Compound & Symmetry & Case & Functional & Remark & Result \\
\hline
Cu$_4$Si$_2$TeSe$_5$ & P1 & - & r2SCAN meta-GGA & - & hole mass (harmonic mean over directions) 0.253 m_e; energy of mixing from Cu2SiSe3 and Cu2SiTe3 in the Cc structure 16.96 meV/atom \\
BaMgLaBiO5 & Imm2 & - & r2SCAN meta-GGA & - & hole mass (harmonic mean over directions) 1.733 m_e \\
InSb$_5$Se$_4$Te$_5$ & Cm & - & TASK & - & hole mass (harmonic mean over directions) 0.390 m_e \\
CuZn$_2$P$_2$O$_8$ & P$\bar{1}$ & - & r2SCAN meta-GGA & - & hole mass (harmonic mean over directions) 2.207 m_e; largest spin moment on one atom 0.703 μB \\
Zn3SiGe2C3S3 & P31m & - & r2SCAN meta-GGA & - & hole mass (harmonic mean over directions) 0.519 m_e \\
TaNbN$_2$ & Imm2 & - & DFT (PBEsol) & - & hole mass (harmonic mean over directions) 0.160 m_e; shear modulus (Hill average) 259.8 GPa; Young's modulus (Hill average) 624.9 GPa; Poisson's ratio (Hill average) 0.203; longitudinal speed of sound in a polycrystal 7.697 km/s \\
CdHgMg$_2$SSe$_3$ & Cm & - & r2SCAN meta-GGA & - & hole mass (harmonic mean over directions) 0.364 m_e; energy of mixing from Cd2Mg2SSe3 and Hg2Mg2SSe3 in the P3m1 structure 1.264 meV/atom \\
In$_2$S$_5$ & C2/m & - & rev-vdW-DF2 & doubtful & hole mass (harmonic mean over directions) 1.255 m_e \\
Mo2STe3 & Pmn21 & sheet, 2 layers & mTASK & doubtful & hole mass (harmonic mean over directions) 1.173 m_e \\
Hg2Zn3CdS2Se4 & P1 & - & DFT (PBEsol) & doubtful: it relaxed to a cell whose proportions differ from the given one's by over 8% & hole mass (harmonic mean over directions) 0.121 m_e; shear modulus (Hill average) 21.54 GPa; Young's modulus (Hill average) 57.81 GPa; highest zone-centre vibration of the computed cell 303.6 cm⁻¹; energy of mixing from HgZn2SSe2 and HgCd2SSe2 in the Cm structure 2.173 meV/atom; Poisson's ratio (Hill average) 0.342 \\
LiMg$_2$InSe$_4$ & Ama2 & - & mBEEF & - & hole mass (harmonic mean over directions) 0.660 m_e \\
HfSHBr & R3m & 2D slab, 1 layer & GLLB-SC & - & hole mass (harmonic mean over directions) 0.610 m_e \\